[PBEsol] (112̄0) trigonal ordered Ga₀.₅Al₀.₅P surface [P3m1], film thickness 9.6 Å: ionization potential = 5.6 eV
[PBEsol] (100) anatase TiO₂ surface [I4₁/amd], film thickness 3.8 Å: ionization potential = 7.5 eV [lab value: TiO2 (anatase, I41/amd): ionisation energy 7.3 eV (valence band maximum relative to vacuum)]
[HSE06@PBE] (110) zinc-blende AlP surface [F4̄3m], film thickness 11.7 Å: ionization potential = 6.2 eV
[PBEsol] (110) B1 MgS surface, film thickness 7.3 Å: ionization potential = 5.2 eV
[r2SCAN] rock-salt NaBr [Fm-3m], (001) surface, 8.9 Å film: ionization potential = 6.7 eV
[HSE06] (112̄0) rhombohedral LiAgCl₂ surface [R3m], film thickness 6.0 Å: ionization potential = 7.4 eV
[PBEsol] (110) InP surface, film thickness 4.2 Å: ionization potential = 5.4 eV [lab value: ionisation energy 5.69 eV ((110) face, photothreshold)]
[r2SCAN] (010) orthorhombic ordered Ge₀.₅Si₀.₅O₂ surface [Cmmm], film thickness 9.2 Å: ionization potential = 7.9 eV
[revPBE] Sn₂Ge₂S₅Se₃, two-dimensional (2D) nanosheet (remark: doubtful): ionization potential = 5.8 eV
[r2SCAN] SnPt₂S₆, Br atom occupying a S lattice site (next to 1 Pt and 2 Sn) in a sheet, 1 out of 18: ionization potential = 5.5 eV
[PBE] (101̄0) hexagonal GaNbC₂ surface [P6₃mc], film thickness 11.9 Å: ionization potential = 3.5 eV
[PBEsol] (110) tetragonal MgHfN₂ surface [I4̄2d], film thickness 8.6 Å: ionization potential = 4.0 eV
[PBEsol] (101̄0) trigonal Sc₂InGaO₆ surface [P3̄m1], film thickness 8.7 Å: ionization potential = 5.9 eV
[LDA] (112̄0) hexagonal ordered Sc₀.₅Al₀.₅N surface [P6̄m2], film thickness 3.5 Å: ionization potential = 3.9 eV
[PBE] (112̄0) trigonal ordered Hg₀.₅Zn₀.₅Se surface [P3m1], film thickness 4.1 Å: ionization potential = 5.7 eV
[PBE] Ga3PAs2 [Imm2], (100) surface, 8.0 Å film: ionization potential = 5.1 eV
[PBEsol] VCoCr₂Cl₁₂, two-dimensional (2D) nanosheet: ionization potential = 5.8 eV
[rev-vdW-DF2] SnGeS2 [Pmc21], sheet, 1 layer (remark: doubtful): ionization potential = 5.2 eV
[HSE06@PBE] BaCP2 [R-3m], (10-10) surface, 7.5 Å film: ionization potential = 4.7 eV
[SCAN] RbGeCl3 [P21/m], (100) surface, 10.9 Å film: ionization potential = 6.2 eV
[PBE+D3] (112̄0) trigonal MgGeN₂ surface [P3m1], film thickness 8.0 Å: ionization potential = 4.9 eV
[PBEsol] B4N3P [Cm], (010) surface, 5.2 Å film: ionization potential = 5.6 eV
[PBEsol] (010) monoclinic Sn₂SiGe₃ surface [Cm], 6.3 Å thick hydrogen-passivated film: ionization potential = 4.7 eV
[HSE06@PBE] monoclinic WTeSe [C2/m], two-dimensional (2D) nanosheet, number of layers: 2: ionization potential = 4.8 eV